We ran r²SCAN+rVV10 on Tl$_2$AsCl$_5$ (I4mm) and found that its field gradient Vzz (Tl) is -2.07 ×10²¹ V/m², its field gradient's asymmetry (Tl) is 0.93, its field gradient Vzz (As) is -12.3 ×10²¹ V/m², its field gradient's asymmetry (As) is 0.00, its quadrupole coupling size (As) is 92.2 MHz and its highest NQR line (As) is 46.1 MHz.

We ran DFT-r2SCAN on V$_2$W$_6$Al (C2/m) and found that its field gradient Vzz (V) is -2.78 ×10²¹ V/m², its field gradient's asymmetry (V) is 0.56, its quadrupole coupling size (V) is 3.50 MHz, its highest NQR line (V) is 0.725 MHz, its field gradient Vzz (Al) is 0.58 ×10²¹ V/m² and its field gradient's asymmetry (Al) is 0.69.

We ran r²SCAN+rVV10 on Fr2LiEuBr6 (Fm-3m) and found that its field gradient Vzz (Fr) is -0.47 ×10²¹ V/m², its field gradient's asymmetry (Fr) is 0.00, its field gradient Vzz (Li) is 0.00 ×10²¹ V/m², its field gradient Vzz (Br) is 10.5 ×10²¹ V/m², its field gradient's asymmetry (Br) is 0.22 and its quadrupole coupling size (Br) is 78.2 MHz.

When AgCuGeF6 (P-31c) is calculated with DFT-r2SCAN, the field gradient Vzz (Ag) is 0.80 ×10²¹ V/m², the field gradient's asymmetry (Ag) is 0.00, the field gradient Vzz (Cu) is 3.29 ×10²¹ V/m², the field gradient's asymmetry (Cu) is 0.00, the quadrupole coupling size (Cu) is 17.5 MHz and the highest NQR line (Cu) is 8.76 MHz.

We ran DFT-r2SCAN on Nb$_{12}$Sn$_3$Te (Pmmm) and found that its field gradient Vzz (Te) is -0.87 ×10²¹ V/m² and its field gradient's asymmetry (Te) is 0.91.

We ran DFT-r2SCAN on Sr$_4$CaFe$_2$O$_6$S$_2$ (P$\bar{4}$m2) and found that its field gradient Vzz (Ca) is -3.14 ×10²¹ V/m², its field gradient's asymmetry (Ca) is 0.00, its quadrupole coupling size (Ca) is 3.10 MHz, its highest NQR line (Ca) is 0.665 MHz, its field gradient Vzz (Fe) is 3.27 ×10²¹ V/m² and its field gradient's asymmetry (Fe) is 0.02.

We ran r²SCAN+U on CsK$_2$PuCl$_6$ (R3) and found that its field gradient Vzz (Cs) is 3.78 ×10²¹ V/m², its field gradient's asymmetry (Cs) is 0.16, its quadrupole coupling size (Cs) is 0.314 MHz and its highest NQR line (Cs) is 0.067 MHz.

When Sc$_6$GeS$_4$ (Cmcm) is calculated with DFT-r2SCAN, the field gradient Vzz (Ge) is 7.31 ×10²¹ V/m², the field gradient's asymmetry (Ge) is 0.86, the quadrupole coupling size (Ge) is 34.6 MHz and the highest NQR line (Ge) is 5.41 MHz.

When Mg$_3$Rh$_2$Zn$_4$ (C2/m) is calculated with DFT-r2SCAN, the field gradient Vzz (Rh) is -4.70 ×10²¹ V/m² and the field gradient's asymmetry (Rh) is 0.28.

We ran r²SCAN+rVV10 on As$_2$Se$_2$S (P$\bar{1}$) and found that its field gradient Vzz (S) is -22.1 ×10²¹ V/m², its field gradient's asymmetry (S) is 0.41, its quadrupole coupling size (S) is 37.0 MHz and its highest NQR line (S) is 19.0 MHz.

We ran DFT-r2SCAN on Zr$_5$CS$_5$ (C2/m) and found that its field gradient Vzz (C) is 2.14 ×10²¹ V/m² and its field gradient's asymmetry (C) is 0.20.

We ran r²SCAN+U on ferrotantalite (FeTa$_2$O$_6$) and found that its field gradient Vzz (Fe) is 17.3 ×10²¹ V/m², its field gradient's asymmetry (Fe) is 0.28, its field gradient Vzz (Ta) is 16.2 ×10²¹ V/m², its field gradient's asymmetry (Ta) is 0.41, its quadrupole coupling size (Ta) is 1245 MHz and its highest NQR line (Ta) is 262 MHz.

We ran DFT-r2SCAN on BaPdSi$_2$ (Cmcm) and found that its field gradient Vzz (Ba) is 3.12 ×10²¹ V/m², its field gradient's asymmetry (Ba) is 0.04, its quadrupole coupling size (Ba) is 17.8 MHz, its highest NQR line (Ba) is 8.90 MHz, its field gradient Vzz (Pd) is -3.88 ×10²¹ V/m² and its field gradient's asymmetry (Pd) is 0.75.

We ran DFT-r2SCAN on CuAuZn$_4$ (C2/m) and found that its field gradient Vzz (Cu) is 1.93 ×10²¹ V/m², its field gradient's asymmetry (Cu) is 0.50, its quadrupole coupling size (Cu) is 10.3 MHz, its highest NQR line (Cu) is 5.35 MHz, its field gradient Vzz (Zn) is 4.10 ×10²¹ V/m² and its field gradient's asymmetry (Zn) is 0.16.

We ran r²SCAN+rVV10 on BaCuAl (P4/nmm) and found that its field gradient Vzz (Ba) is -2.37 ×10²¹ V/m², its field gradient's asymmetry (Ba) is 0.00, its quadrupole coupling size (Ba) is 13.5 MHz, its highest NQR line (Ba) is 6.75 MHz, its field gradient Vzz (Cu) is 1.79 ×10²¹ V/m² and its field gradient's asymmetry (Cu) is 0.00.

We ran DFT-r2SCAN on IrSiS (P2$_1$/c) and found that its field gradient Vzz (Si) is -6.98 ×10²¹ V/m², its field gradient's asymmetry (Si) is 0.19, its field gradient Vzz (S) is -2.13 ×10²¹ V/m², its field gradient's asymmetry (S) is 0.96, its quadrupole coupling size (S) is 3.57 MHz and its highest NQR line (S) is 2.04 MHz.

We ran DFT-r2SCAN on CaYRhGa (Amm2) and found that its field gradient Vzz (Rh) is 7.11 ×10²¹ V/m², its field gradient's asymmetry (Rh) is 0.31, its field gradient Vzz (Ga) is 6.48 ×10²¹ V/m², its field gradient's asymmetry (Ga) is 0.51, its quadrupole coupling size (Ga) is 26.8 MHz and its highest NQR line (Ga) is 14.0 MHz.

When Ba$_3$Al$_2$Ge$_3$ (Cmcm) is calculated with DFT-r2SCAN, the field gradient Vzz (Al) is 0.82 ×10²¹ V/m², the field gradient's asymmetry (Al) is 0.25, the quadrupole coupling size (Al) is 2.92 MHz and the highest NQR line (Al) is 0.866 MHz.

When Ag$_5$GaSn (C2/c) is calculated with DFT-r2SCAN, the field gradient Vzz (Ga) is 9.32 ×10²¹ V/m², the field gradient's asymmetry (Ga) is 0.14, the quadrupole coupling size (Ga) is 38.5 MHz, the highest NQR line (Ga) is 19.3 MHz, the field gradient Vzz (Sn) is 12.1 ×10²¹ V/m² and the field gradient's asymmetry (Sn) is 0.49.

We ran DFT-r2SCAN on V6CrCo (Pm-3) and found that its field gradient Vzz (V) is 4.98 ×10²¹ V/m², its field gradient's asymmetry (V) is 0.26, its quadrupole coupling size (V) is 6.27 MHz, its highest NQR line (V) is 1.33 MHz, its field gradient Vzz (Cr) is 0.15 ×10²¹ V/m² and its field gradient's asymmetry (Cr) is 0.16.

When InNpVCl$_6$ (P$\bar{3}$1c) is calculated with r²SCAN+U, the field gradient Vzz (In) is -1.35 ×10²¹ V/m², the field gradient's asymmetry (In) is 0.00, the quadrupole coupling size (In) is 25.2 MHz, the highest NQR line (In) is 4.20 MHz, the field gradient Vzz (V) is -0.21 ×10²¹ V/m² and the field gradient's asymmetry (V) is 0.00.

We ran DFT-r2SCAN on CaPtGe$_2$Si (I4mm) and found that its field gradient Vzz (Ca) is 1.33 ×10²¹ V/m², its field gradient's asymmetry (Ca) is 0.00, its quadrupole coupling size (Ca) is 1.31 MHz, its highest NQR line (Ca) is 0.281 MHz, its field gradient Vzz (Ge) is 9.66 ×10²¹ V/m² and its field gradient's asymmetry (Ge) is 0.55.

When YSc$_2$Cu$_4$Ge$_2$Si$_2$ (Immm) is calculated with DFT-r2SCAN, the field gradient Vzz (Y) is 2.80 ×10²¹ V/m², the field gradient's asymmetry (Y) is 0.21, the field gradient Vzz (Sc) is 1.77 ×10²¹ V/m², the field gradient's asymmetry (Sc) is 0.48, the quadrupole coupling size (Sc) is 9.43 MHz and the highest NQR line (Sc) is 1.97 MHz.

When Ti$_4$Sn$_2$BN (P$\bar{3}$m1) is calculated with DFT-r2SCAN, the field gradient Vzz (N) is -0.53 ×10²¹ V/m², the field gradient's asymmetry (N) is 0.00, the quadrupole coupling size (N) is 0.261 MHz and the highest NQR line (N) is 0.196 MHz.

When ZnBe$_2$S$_3$ (Fdd2) is calculated with DFT-r2SCAN, the field gradient Vzz (Zn) is 0.73 ×10²¹ V/m², the field gradient's asymmetry (Zn) is 0.28, the quadrupole coupling size (Zn) is 2.17 MHz and the highest NQR line (Zn) is 0.640 MHz.

When NiPdSb$_6$ (C2/m) is calculated with r²SCAN+rVV10, the field gradient Vzz (Ni) is -1.35 ×10²¹ V/m², the field gradient's asymmetry (Ni) is 0.46, the quadrupole coupling size (Ni) is 5.28 MHz, the highest NQR line (Ni) is 2.73 MHz, the field gradient Vzz (Pd) is -1.20 ×10²¹ V/m² and the field gradient's asymmetry (Pd) is 0.52.

When Ni$_2$InSn (Pmmn) is calculated with DFT-r2SCAN, the field gradient Vzz (Ni) is -4.45 ×10²¹ V/m², the field gradient's asymmetry (Ni) is 0.00, the quadrupole coupling size (Ni) is 17.4 MHz, the highest NQR line (Ni) is 8.72 MHz, the field gradient Vzz (In) is 9.15 ×10²¹ V/m² and the field gradient's asymmetry (In) is 0.02.

We ran DFT-r2SCAN on Rb$_3$Tl$_3$ZnF$_8$ (R$\bar{3}$m) and found that its field gradient Vzz (Zn) is -0.26 ×10²¹ V/m², its field gradient's asymmetry (Zn) is 0.00, its quadrupole coupling size (Zn) is 0.765 MHz and its highest NQR line (Zn) is 0.229 MHz.

We ran r²SCAN+U on FeP$_3$O$_9$ (P$\bar{1}$) and found that its field gradient Vzz (Fe) is -5.93 ×10²¹ V/m² and its field gradient's asymmetry (Fe) is 0.39.

We ran DFT-r2SCAN on La$_2$Ni$_3$PdGe$_4$ (P$\bar{4}$m2) and found that its field gradient Vzz (La) is 2.89 ×10²¹ V/m², its field gradient's asymmetry (La) is 0.07, its quadrupole coupling size (La) is 14.4 MHz, its highest NQR line (La) is 3.08 MHz, its field gradient Vzz (Pd) is 2.30 ×10²¹ V/m² and its field gradient's asymmetry (Pd) is 0.00.

When BaCu$_2$SnSeS$_3$ (P1) is calculated with r²SCAN+rVV10, the field gradient Vzz (Ba) is 6.04 ×10²¹ V/m², the field gradient's asymmetry (Ba) is 0.85, the quadrupole coupling size (Ba) is 34.5 MHz, the highest NQR line (Ba) is 19.2 MHz, the field gradient Vzz (Sn) is 3.52 ×10²¹ V/m² and the field gradient's asymmetry (Sn) is 0.41.

We ran r²SCAN+rVV10 on NaSn2Sb2 (R-3m) and found that its field gradient Vzz (Na) is -0.02 ×10²¹ V/m², its field gradient Vzz (Sn) is -1.09 ×10²¹ V/m², its field gradient's asymmetry (Sn) is 0.00, its field gradient Vzz (Sb) is -6.65 ×10²¹ V/m², its field gradient's asymmetry (Sb) is 0.00 and its quadrupole coupling size (Sb) is 87.3 MHz.